First-principles data

DFT-r2SCAN gives AlFeLa2O6 [I4/m] (+3% biaxial (001) strain at constant perpendicular cell length) (remark: not the ground state; doubtful: two programs disagree under PBEsol) a calculated band gap E_g of 1.48 eV.
DFT-HSE06 gives MoBr3 (molybdenum tribromide) [C2/m] a calculated band gap E_g of 3.29 eV.
RS-DDH+SOC gives CdZn4Se2Te3 [R3m] a calculated band gap E_g of 1.21 eV.
DFT-HSE06 gives Be2Cd2MgTe5 [I-4m2] ([001]–[110] shear strain: +2.25%) a calculated band gap E_g of 2.44 eV.
WC gives TiN (titanium nitride) ((111)-plane biaxial strain: +2.4%) a calculated band gap E_g of 0.00 eV. In the lab, unstrained TiN (rock-salt (B1), Fm-3m) shows a band gap of 0 eV (a metal, no gap).
HISS predicts that C40 vanadium disilicide [P6_222] has a calculated band gap E_g of 0.00 eV. In experiments on it, the band gap is 0 eV (a metal, no gap).
DFT-HSE06 gives MgAs2O6 [P-31m] (-2.4% uniaxial strain along [11-20], other dimensions held) a calculated band gap E_g of 5.80 eV.
HSE06+D3(BJ) predicts that Ga2In2Se3Te [Cm] ((100)-plane biaxial strain: +2%) has a calculated band gap E_g of 0.77 eV.